First-principles data

When La2Rh4GaAl3 in P-4m2, no. 115 is calculated with r2SCAN, the volume is 18.9 Å³/atom.
We ran r2SCAN+SOC on PoCl2 in P4/mmm (started as P4/mmm) (remark: doubtful: it includes the strain energy of another functional's geometry) and found that its energy of formation is -0.45 eV/atom.
We ran HSE06 on cubic perovskite rubidium calcium hydride (+2.4% biaxial (001) strain at constant perpendicular cell length) and found that its computed smallest direct gap is 4.480 eV, its energy relative to the unstrained cell is 4.316 meV/atom and its mean in-plane stress, positive in tension is 1.390 GPa.
When Lu2Pt2O7 in Fd-3m is calculated with PBEsol (remark: doubtful: two programs disagree under PBEsol), the extinction coefficient at 193 nm is 1.236.
We ran r2SCAN+D3(BJ)-ATM on C6Cl2N4S2 in P21/c (at 4 GPa) and found that its mean electron mass is 1.32 m_e.
When 33R-silicon carbide (P = 4 GPa) is calculated with GFN1-xTB (tight binding), the mean electron mass is 0.57 m_e. Experiment gives SiC (6H, P63mc) at ambient pressure an electron mass of 0.61 m_e.
When Ga5Al3Te3Se5 in P3m1, no. 156 (P = 0.5 GPa) is calculated with LDA, the volume is 25.2 Å³/atom.
When Ni2Cu2Al3 in I4mm, no. 107 (ε_biax = -1.2% in the (001) plane) is calculated with r2SCAN, the strain normal to the (001) plane is 1.871 %.
When full-Heusler ZrCo2Ga in Fm-3m, no. 225 (ε_biax = -2% in the (001) plane) is calculated with PET-OMat-S (machine-learned potential), the volume is 13.7 Å³/atom.
We ran r2SCAN+D3(BJ) on C6H2F4O2 in P21/c (+3% biaxial strain in the (010) plane) and found that its computed smallest direct gap is 3.337 eV.
When WAlSe4 in Pmmm, no. 47 is calculated with PET-OMAD-S (machine-learned potential) (remark: without LO-TO splitting), the top optical phonon is 343 cm-1.
When Zr4IrZn3 in Pmmm, no. 47 is calculated with PET-MAD-S 1.6 (machine-learned potential) (remark: doubtful: it relaxed to a cell whose proportions differ from the given one's by over 8%), the energy of formation is -0.44 eV/atom.
When Cd4ScAlO7 in P6_3/mmc, no. 194 is calculated with SevenNet-0 (machine-learned potential) (remark: without LO-TO splitting), the top optical phonon is 602 cm-1.
We ran PBEsol on Ni2In3 in P-3m1, no. 164 (uniaxial ε_[0001] = +2.4%, ε⊥ = 0) and found that its density of states within about 0.2 eV of the Fermi level is 0.331 states/eV per atom and its uniaxial stress, positive in tension is 4.683 GPa.
When HfZr2N in Cmmm is calculated with BLYP, the density of states within about 0.2 eV of the Fermi level is 0.550 states/eV per atom and the mean Fermi velocity is 3.735 10⁵ m/s.
When NiN4H6O4 in C2/m, no. 12 (P = 4 GPa) is calculated with r2SCAN+rVV10 (remark: doubtful), the mean electron mass is 1.44 m_e.